Simulation summary

At the HSE06 on r²SCAN geometries level, an O atom (of a hydroxyl; neighbours Ga at 1.98 Å (which has 5 O), In at 2.11 Å (6 O), In at 2.22 Å (6 O); H at 1.004 and 2.26 Å; 1.0 Å from the defect) at two interstitial H from a split H2 (charge 0; as one H on metal and a hydroxyl; the metals nearest to either H are In at 1.7 Å, Ga at 2.5 Å, In at 2.7 Å, In at 2.8 Å and In at 3.0 Å) in amorphous indium-gallium oxide (2:1 In:Ga) (remark: such values missed their lab check; a learned potential made the glass) shows a quadrupole coupling C_Q of ¹⁷O of -4.66 MHz and a field-gradient asymmetry η of 0.27.

According to HSE06 on r²SCAN geometries, an O atom (bonded to 2 In and 1 Ga; 3.26 Å from the defect) at an O vacancy holding one H (charge +1; as H on metal; the missing O was bonded to 2 In and 2 Ga; nearest metals Ga at 1.9 Å, In at 2.3 Å, Ga at 2.4 Å, In at 2.5 Å and Ga at 3.4 Å) in amorphous indium-gallium oxide (3:1 In:Ga) (remark: such values missed their lab check; a learned potential made the glass; the structure isn't a minimum in HSE06; includes a lasting rearrangement of the glass) has a quadrupole coupling C_Q of ¹⁷O of 6.67 MHz.

According to r²SCAN, Ni at an interstitial site (Ni_i) in cubic CdS (F-43m, cubic) has a distance from the Ni atom to its nearest neighbour, S (charge +2) of 2.36 Å and a distance from the Ni atom to its nearest neighbour, S (charge +1) of 2.25 Å.

At the CCSD(T)//ωB97X-D3(BJ) level, the exchange reaction RhHF5(g) + AlH3(g) → RhH2F4(g) + AlH2F(g) (remark: not checked against measurements; a large T1 diagnostic; a species has a lower, rearranged form; a species is a high-lying quartet, not what would really form) shows a reaction enthalpy at 298 K of -291.9 kJ/mol.

According to r²SCAN+rVV10//rev-vdW-DF2, the reaction SiHC(CH3)(NCH3)2* → Me-amd* + SiH* on Ni/Si-terminated NiSi(010) (axes b < a < c) (Me-amd: N,N'-dimethylacetamidinate) (remark: not checked against measurements) has a reaction energy (each species adsorbed separately) of -1.10 eV.

According to r²SCAN, the B–Sc complex (B_Al–Sc_Al) in w-AlN (charge +1, Cs symmetry, atom: the defect's B, with 3 N as neighbours) has an on-site force constant (stiffest axis, with all other atoms held) of 31.5 eV/Å², an on-site force constant (middle axis, with all other atoms held) of 26.8 eV/Å² and an on-site force constant (softest axis, with all other atoms held) of 17.0 eV/Å².

At the r²SCAN level, a freestanding 1.11-nm-thick (10-11)-oriented thin film of Ti (P63/mmc, hexagonal) (conduction along [1-210] at 300 K, 10 layers of atoms, each face ending in Ti and cut 0.37 Å above the layer beneath) (remark: not checked against measurements; magnetic here, unlike the bulk, perhaps spuriously; functionals differ widely on its moments) shows a ballistic conductance per width (Fermi level shifted by -0.2 eV) of 8.68 G₀/nm, a ballistic conductance per width (Fermi level shifted by -0.1 eV) of 8.03 G₀/nm, a ballistic conductance per width (Fermi level shifted by +0.1 eV) of 6.46 G₀/nm and a ballistic conductance per width (Fermi level shifted by +0.2 eV) of 7.22 G₀/nm.

According to PBEsol on r²SCAN geometries, dissolved Mn in HfC (Fm-3m) (rich limits set by the pure elements or spontaneous vacancies, ignoring other compounds) (remark: the same calculation in r2SCAN missed its lab check) has an equilibrium activation energy of diffusion by C vacancies, from its most stable site (Hf-rich) of 4.27 eV and an equilibrium activation energy of diffusion by C vacancies, from its most stable site (C-rich) of 7.92 eV.

According to PBE0-D3(BJ)/SMD//B3LYP-D4, the aqueous oxidation of the Si(OH)-Si back bond at a corner site of an H-capped Si10 cluster modelling silicon (111), by H2O2 with NH3 (stepwise oxidation by 1 molar preassociated etchant with 3 added explicit waters) (remark: this method missed its lab check; no saddle was found, so a constrained structure stands in for it; in ωB97M-V/SMD it lies below a neighboring minimum, so is no barrier from that side) has a Gibbs energy of the second transition state relative to the separated reactants (Si-Si breaks, 25 °C) of 61.1 kJ/mol.

At the r²SCAN with HSE06 band edges level, C-site Ta (Ta_C) in Si2CN4 (Aea2, orthorhombic) (μ_Ta = -3.38 eV and μ_C = 0 eV, referenced to the elements) (remark: the host itself is unstable; the chemical potentials are unsure; not converged with the cell's size; an unsure finite-size correction; not checked against measurements) shows a formation energy with Fermi level at valence band top (charge -3) of 16.86 eV, a formation energy with Fermi level at valence band top (charge -4) of 23.32 eV and a formation energy with Fermi level at valence band top (charge -5) of 28.89 eV.

At the rev-vdW-DF2 level, the reaction Sc(Me-amd)3* → Sc(Me-amd)2* + Me-amd* on Al/Sc-terminated Al3Sc(111) precovered with 2.0 Me-amd per nm² (2.03 nm² cell, Me-amd: N,N'-dimethylacetamidinate) (remark: this method missed its lab check on clean surfaces' barriers; the layer rearranges into a higher form than its reference, and a lower one may exist) shows an activation barrier from the adsorbed reactant of 1.00 eV.

According to r²SCAN, GeTe (R3m, rhombohedral) (polar rhombohedral, tensile loading along [2-1-10] with the other five stress components relaxed) has a transverse strain (perpendicular to the load and to [01-10], at 1% tensile strain) of -0.4 % and a transverse strain (perpendicular to the load and to [01-10], at 2.5% tensile strain) of -1.0 %.

According to HSE06, interstitial O near the interface of amorphous Al2O3 on amorphous InGaZn4O7 (6.4 Å into the amorphous InGaZn4O7 from interface 2, bonded to 3 In at charge 0, bonded to 3 In at charge -2) (remark: one site in one model; the glass itself may hold the carrier; includes a wider rearrangement of the stack; the defect moves or rebonds away from this site; not converged with the cell's size; its depth differs with its charge; this method missed its lab check; includes rebonding) has a mass-weighted displacement ΔQ between the charge states (0/-2) of 21.8 amu^½ Å.

According to r²SCAN+rVV10, the band of the Si-H stretch of SiH bonded to three Si (2 modes per cell) beside the reacting site before the step SiH2Cl2(g) → SiHCl2* + H* (at two neighbouring top atoms (bare Si and bare Si)) on otherwise hydrogen-terminated Si(111) surface (supercell cross-section 1.2 nm²) (remark: not checked against measurements) has an infrared intensity (per cell, field normal to the surface) of 29 km/mol.

According to HSE06 on r²SCAN geometries, an O atom (bonded to 1 In and 3 Zn; 3.29 Å from the defect) at an O vacancy holding one H (charge +1; as H on metal; the missing O was bonded to 4 In; nearest metals In at 2.1 Å, In at 2.2 Å, In at 2.4 Å, In at 2.7 Å and Zn at 3.0 Å) in amorphous InGaZnO_x (In/Ga/Zn molar ratio 2/1/3) (remark: such values missed their lab check; a learned potential made the glass) has a quadrupole coupling C_Q of ¹⁷O of -4.01 MHz.

According to DD-PBE0 on HSE06 geometries, the Mn–Sn complex (Mn_Ga–Sn_Ga) in wurtzite GaN (P63mc, hexagonal) (charge +1, spin 2, about C1 symmetry, nucleus: Mn with 4 N at 1.94 to 2.06 Å, part of the defect and with the most spin) has a net spin on the atom (in its Voronoi cell) of 3.758 electrons.